Task: estimate the evGW0@r2SCAN result for ordered Mg0.25Cd0.25Zn0.5S in P-42m, #111.
Answer: computed VBM–CBM gap 3.6 eV

Q: What does r2SCAN+D3(BJ) give for BiSbSTeSe in Cm, #8 (+1% biaxial strain in the (100) plane)?
A: The volume per atom is 30 A^3/atom.

Task: estimate the SevenNet-l3i5 (machine-learned potential) result for the vanadium tungsten carbide VW2C2 in Immm, #71 (remark: without LO-TO splitting).
Answer: highest Γ-point phonon frequency 619 cm⁻¹

Q: What does vdW-DF3-opt2 give for CdMg2S2Se in Imm2?
A: The volume per atom is 25 A^3/atom.

Q: What does HSE06 give for TiVGaAl intermetallic in Pmmm, #47?
A: The transverse acoustic velocity vT in polycrystalline form is 3.746 km/s and the Debye temperature from elastic wave velocities is 506.0 K.

Q: What does mBEEF give for Lu2Pd2PBiO2 in P4mm?
A: The DOS within ~0.2 eV of EF is 0.588 states/eV per atom.

Task: estimate the PBEsol result for In4Cu2SbPSe4 in C222, #21.
Answer: bulk modulus K 59 GPa

Task: estimate the HSE06 result for Cs2ZnF5 in P4/mmm (+2% biaxial strain in the (001) plane) (remark: without LO-TO splitting).
Answer: highest Γ-point phonon frequency 459 cm⁻¹